Computed values

The (111) face of tetragonal intermetallic Ir₂ZrAl [P4/mmm, no. 123] (sites: 2) was studied in RPA, on RPBE's structures, where its E_ads^RPA(CO) equals -1.27 eV.
The (0001) face of rhombohedral intermetallic Rh₅Pd₃Sn₂ [R3̄m, no. 166] (sites: 2) was studied in RPA, on RPBE's structures, where its E_ads^RPA(CO) equals -0.99 eV.
Within RPA, on RPBE's structures, the (110) face of tetragonal zinc beryllium telluride ZnBeTe₂ [I4̄2d, no. 122] (sites: 1) is found to have an E_ads^RPA(CO) of -0.39 eV.
The (101) face of tetragonal ordered Hf₀.₅Ti₀.₅IrPt₂ [I4/mmm, no. 139] (sites: 2) was studied in RPA, on RPBE's structures, where its E_ads^RPA(CO) equals -1.90 eV.
Within RPA, on RPBE's structures, the (112) face of tetragonal ordered Cd₀.₅Zn₀.₅S [P4̄m2, no. 115] (sites: 1) is found to have an E_ads^RPA(CO) of -0.23 eV.
Within RPA, on RPBE's structures, the (001) face of tetragonal intermetallic Mg₂Rh₂Al [I4/mmm, no. 139] (sites: 2) is found to have an E_ads^RPA(CO) of -0.13 eV.
Within RPA, on RPBE's structures, the (100) face of triclinic palladium platinum ruthenium telluride PdPtRu₂Te₈ [P1̄, no. 2] (sites: 2) is found to have an E_ads^RPA(CO) of -1.46 eV.
The (001) face of monoclinic ordered ScHf₀.₅Ti₀.₅Ir₂ [Pm, no. 6] was studied in RPA, on RPBE's structures, where its E_ads^RPA(CO) equals -1.59 eV.
Within RPA, on RPBE's structures, the (0001) surface of Ta4Au2C3 [P-3m1] (sites: 2) is found to have an E_ads^RPA(CO) of -0.39 eV.
Within RPA, on RPBE's structures, the (111) surface of Rh7Sn [Fm-3m] is found to have an E_ads^RPA(CO) of -1.60 eV.
Within RPA, on RPBE's structures, the (101̄0) face of hexagonal tantalum niobium nitride Ta₂NbN₃ [P6̄2m, no. 189] is found to have an E_ads^RPA(CO) of -1.51 eV.
The (001) face of monoclinic intermetallic Ru₃Zn [C2/m, no. 12] (sites: 2) was studied in RPA, on RPBE's structures, where its E_ads^RPA(CO) equals -0.07 eV.